Calculated properties

V₃AsN (Cmcm) by r²SCAN → near-Fermi-level density of states (DOS, window half-width ≈ 0.4 eV) 0.835 states/eV per atom
Ru₂CoNi₂Al₅ (P4/mmm), Ir_Ru, 1 in every 8 substituted by r2SCAN+rVV10 → near-Fermi-level density of states (DOS, window half-width ≈ 0.4 eV) 0.391 states/eV per atom, electron spin polarization in an energy window around EF 7.95 %, net spin magnetic moment per cell 2.081 μB, maximum spin magnetic moment on a single atom 0.732 μB
Ru₂RhPt (P4mm), Pt_Rh[0], cell size N_atoms = 32 by vdW-DF-cx → near-Fermi-level density of states (DOS, window half-width ≈ 0.4 eV) 1.074 states/eV per atom
Ga₂NAs (Pmc2₁) by LDA → near-Fermi-level density of states (DOS, window half-width ≈ 0.4 eV) 0.054 states/eV per atom
SnSTe (R3m), V_S[0] (site 2 of 2), cell size N_atoms = 24 by GGA-PBEsol → near-Fermi-level density of states (DOS, window half-width ≈ 0.4 eV) 0.361 states/eV per atom
CaZnSi (P63/mmc), neutral Ca vacancy, 54-atom cell by r²SCAN (remark: doubtful) → near-Fermi-level density of states (DOS, window half-width ≈ 0.4 eV) 0.188 states/eV per atom
La₃Sn₄Bi (I4/mcm), V_Bi[0], cell size N_atoms = 32 by r2SCAN+rVV10 → near-Fermi-level density of states (DOS, window half-width ≈ 0.4 eV) 0.556 states/eV per atom
TiMoCN (P3) by r2SCAN+SOC → near-Fermi-level density of states (DOS, window half-width ≈ 0.4 eV) 0.374 states/eV per atom
Sr₂Ag₄GaSn₃ (C222), Ba_Sr, 1 in every 6 substituted by r²SCAN → near-Fermi-level density of states (DOS, window half-width ≈ 0.4 eV) 0.440 states/eV per atom
Sc₂AgGa₂ (P4/mbm) by LDA → near-Fermi-level density of states (DOS, window half-width ≈ 0.4 eV) 0.659 states/eV per atom
IrBi2O6 (Pc), Sn substituting for Bi (site 2 of 2), 12.5% Sn by r²SCAN (remark: doubtful: the cells may differ in a second way, such as a distortion that only some of them made, so their differences needn't come from the stated change) → near-Fermi-level density of states (DOS, window half-width ≈ 0.4 eV) 0.495 states/eV per atom
VO (P4/nmm) by HSE → near-Fermi-level density of states (DOS, window half-width ≈ 0.4 eV) 0.464 states/eV per atom
Ca₂YPt₉ (C2/m), Sr_Ca, 1 in every 6 substituted by r2SCAN+D3(BJ) → near-Fermi-level density of states (DOS, window half-width ≈ 0.4 eV) 0.584 states/eV per atom
Zr2Co3Al (P63/mmc), Pt substituting for Co, 16.7% Pt by optB86b-vdW (remark: doubtful: the average over energy may be far from the value at the Fermi level itself, and can even change the other way) → near-Fermi-level density of states (DOS, window half-width ≈ 0.4 eV) 0.962 states/eV per atom
SrCaPd₆Ga (Cm) by BEEF-vdW → near-Fermi-level density of states (DOS, window half-width ≈ 0.4 eV) 0.363 states/eV per atom, enthalpy of mixing ΔH_mix from the C2/m end members Ca₂Pd₆Ga and Sr₂Pd₆Ga 3.150 meV atom⁻¹
PdAu₂In (P4/mmm), Hg_Au, 1 in every 16 substituted by BLYP → near-Fermi-level density of states (DOS, window half-width ≈ 0.4 eV) 0.396 states/eV per atom